First-principles data

r2SCAN+D3(BJ)-ATM+SOC gives the (110) surface of PtPd4 (I4/m) (13.0 Å film) a density of electronic states g(E) within roughly 0.2 eV on either side of the Fermi level of 1.742 states/eV per atom.
LDA gives the (110) surface of TiNb2Mo (Fm-3m) (11.3 Å film) (remark: doubtful) a density of electronic states g(E) within roughly 0.2 eV on either side of the Fermi level of 1.498 states/eV per atom.
r2SCAN+SOC gives the (100) surface of BaLaAu4 (I-4m2) (4.2 Å film) a density of electronic states g(E) within roughly 0.2 eV on either side of the Fermi level of 0.625 states/eV per atom.
optPBE-vdW predicts that Ca2Pt2GaSn3 (No. 8) has a density of electronic states g(E) within roughly 0.2 eV on either side of the Fermi level of 0.336 states/eV per atom.
r²SCAN predicts that the YNpSb2(110) surface (No. 123) (slab thickness = 6.1 Å) has a density of electronic states g(E) within roughly 0.2 eV on either side of the Fermi level of 0.120 states/eV per atom, a spin polarization near the Fermi level of 82.50 % and a largest local spin magnetic moment μ_spin of 3.945 μB.
PBEsol+D3(BJ) predicts that BaZnAl2 (No. 166) has a density of electronic states g(E) within roughly 0.2 eV on either side of the Fermi level of 0.625 states/eV per atom and an avg. Fermi velocity vF of 4.809 10⁵ m/s.
WC predicts that the MgScZn3(001) surface (No. 63) (slab thickness = 6.5 Å) (remark: doubtful) has a density of electronic states g(E) within roughly 0.2 eV on either side of the Fermi level of 0.793 states/eV per atom.
GGA-PBEsol predicts that the (110) surface of Ca3Mg4Sc (P4/mmm) (5.3 Å film) (remark: doubtful) has a density of electronic states g(E) within roughly 0.2 eV on either side of the Fermi level of 1.079 states/eV per atom.
LDA predicts that the Pt5Ni4Cu(110) surface (No. 123) (slab thickness = 5.7 Å) has a density of electronic states g(E) within roughly 0.2 eV on either side of the Fermi level of 1.810 states/eV per atom, a spin polarization near the Fermi level of -39.26 % and a largest local spin magnetic moment μ_spin of 0.754 μB.
r²SCAN predicts that the rhombohedral SmOF(0001) surface (slab thickness = 12.8 Å) (remark: doubtful: the cells may be in different spin or electronic states, so their differences needn't come from the stated change) has a density of electronic states g(E) within roughly 0.2 eV on either side of the Fermi level of 0.908 states/eV per atom.
HSE gives the Pt3Cu4(11-20) surface (No. 160) (slab thickness = 5.3 Å) a density of electronic states g(E) within roughly 0.2 eV on either side of the Fermi level of 0.405 states/eV per atom.
HSE gives the NiSnSb(0001) surface (No. 166) (slab thickness = 7.0 Å) a density of electronic states g(E) within roughly 0.2 eV on either side of the Fermi level of 0.455 states/eV per atom.
HSE predicts that the BaSrPt2Ga2(11-20) surface (No. 164) (slab thickness = 10.9 Å) has a density of electronic states g(E) within roughly 0.2 eV on either side of the Fermi level of 0.396 states/eV per atom.
HSE gives the CoPdAs6(110) surface (No. 12) (slab thickness = 8.9 Å) a density of electronic states g(E) within roughly 0.2 eV on either side of the Fermi level of 0.196 states/eV per atom.
rVV10 gives a two-dimensional crystal of TiF (No. 166) (thickness 1 layer) a density of electronic states g(E) within roughly 0.2 eV on either side of the Fermi level of 0.363 states/eV per atom.
LDA gives the V5Cr(10-10) surface (No. 194) (slab thickness = 8.5 Å) a density of electronic states g(E) within roughly 0.2 eV on either side of the Fermi level of 1.174 states/eV per atom.
r2SCAN+SOC predicts that BaBi5 (No. 71) has a density of electronic states g(E) within roughly 0.2 eV on either side of the Fermi level of 0.551 states/eV per atom.
SCAN+rVV10 gives a (100)-oriented film of SrPdAuAs2 (thickness ≈ 9 Å, indices referred to the ordered cell, Cd substituted for the outermost Au) a density of electronic states g(E) within roughly 0.2 eV on either side of the Fermi level of 0.374 states/eV per atom.
HSE12 gives the Pt2Cu(001) surface (No. 139) (slab thickness = 5.6 Å) a density of electronic states g(E) within roughly 0.2 eV on either side of the Fermi level of 0.631 states/eV per atom.
r²SCAN predicts that the MgSc5Zn4(101) surface (No. 123) (slab thickness = 9.7 Å) has a density of electronic states g(E) within roughly 0.2 eV on either side of the Fermi level of 1.035 states/eV per atom.
N12 gives the Rh3NiB2(100) surface (No. 12) (slab thickness = 16.4 Å) a density of electronic states g(E) within roughly 0.2 eV on either side of the Fermi level of 0.793 states/eV per atom.
GGA-PBEsol predicts that the (101) surface of YCu4Zn2 (I4/mmm) (3.9 Å film) has a density of electronic states g(E) within roughly 0.2 eV on either side of the Fermi level of 0.585 states/eV per atom.
r²SCAN gives the ZrRhAg2(100) surface (No. 139) (slab thickness = 5.7 Å) a density of electronic states g(E) within roughly 0.2 eV on either side of the Fermi level of 0.638 states/eV per atom.
optPBE-vdW predicts that the YPd2ZnGa2(11-20) surface (No. 164) (slab thickness = 8.5 Å) (remark: doubtful) has a density of electronic states g(E) within roughly 0.2 eV on either side of the Fermi level of 0.487 states/eV per atom.
r²SCAN gives the Ba4AuAg2(010) surface (No. 12) (slab thickness = 12.0 Å) a density of electronic states g(E) within roughly 0.2 eV on either side of the Fermi level of 0.807 states/eV per atom.
GGA-PBEsol predicts that the PtNi3(10-10) surface (No. 166) (slab thickness = 6.0 Å) has a density of electronic states g(E) within roughly 0.2 eV on either side of the Fermi level of 1.718 states/eV per atom, a spin polarization near the Fermi level of -70.41 % and a largest local spin magnetic moment μ_spin of 0.829 μB.
MS-PBEl gives Ba2CuO3 (No. 71) a density of electronic states g(E) within roughly 0.2 eV on either side of the Fermi level of 0.113 states/eV per atom.
MS1 gives Sc4HfAl2 (No. 166) a density of electronic states g(E) within roughly 0.2 eV on either side of the Fermi level of 0.965 states/eV per atom.
r²SCAN predicts that a (100) film of In8Se (about 11 Å thick, with Fe for the outermost In) has a density of electronic states g(E) within roughly 0.2 eV on either side of the Fermi level of 0.495 states/eV per atom, a spin polarization near the Fermi level of -39.18 % and a largest local spin magnetic moment μ_spin of 3.129 μB.
HSEsol predicts that a (100)-oriented film of Cu8Al (roughly 8 Å in thickness, a {110} face of the cubic parent, outermost copper substituted with silver) (remark: doubtful) has a density of electronic states g(E) within roughly 0.2 eV on either side of the Fermi level of 0.250 states/eV per atom.
HSE gives Y3Ru2Zn (No. 123) a density of electronic states g(E) within roughly 0.2 eV on either side of the Fermi level of 0.532 states/eV per atom.
r2SCAN+D3(BJ) predicts that the Sc3Pd2Zn3(10-10) surface (No. 189) (slab thickness = 6.0 Å) (remark: doubtful) has a density of electronic states g(E) within roughly 0.2 eV on either side of the Fermi level of 0.884 states/eV per atom.